{"compound": "single interstitial Sb atom in a-W50Si20N30", "system": "atom relaxed after insertion at the largest voids, unweighted mean over sites", "method": "DFT-r2SCAN", "remark": "this method missed its lab check; a learned potential made the glass; a lower path may be missing; an estimate, as the glass settled further at some sites; other atoms move most in some hops; single hops understate the barrier to diffusion", "solution energy at the saddle point of the lowest-barrier hop, relative to bulk Sb [eV]": 3.02}
{"compound": "single interstitial Ta atom in a-Ru80P20", "system": "atom relaxed after insertion at the largest voids, unweighted mean over sites", "method": "DFT-r2SCAN", "remark": "not checked against measurements; a learned potential made the glass; other atoms move most in some hops", "solution energy at the saddle point of the lowest-barrier hop, relative to bulk Ta [eV]": 1.05}
{"compound": "an extra Sn atom in amorphous TaN", "system": "relaxed from the largest voids, mean over sites", "method": "DFT-r2SCAN", "remark": "this method missed its lab check; a learned potential made the glass; the glass settled further at some sites; an estimate, as the glass settled further at some sites; single hops understate the barrier to diffusion", "solution energy at the saddle point of the lowest-barrier hop, relative to bulk Sn [eV]": 4.56}
{"compound": "single interstitial Pt atom in a-Ni55W45", "system": "atom relaxed after insertion at the largest voids, unweighted mean over sites", "method": "PBEsol on r2SCAN geometries", "remark": "not checked against measurements; a learned potential made the glass; other atoms move most in some hops", "solution energy at the saddle point of the lowest-barrier hop, relative to bulk Pt [eV]": 1.68}
{"compound": "single interstitial Ti atom in a-Ru50Zr50", "system": "atom relaxed after insertion at the largest voids, unweighted mean over sites", "method": "RPBE on r2SCAN geometries", "remark": "not checked against measurements; a learned potential made the glass; some hops end in hardly any well", "solution energy at the saddle point of the lowest-barrier hop, relative to bulk Ti [eV]": 1.02}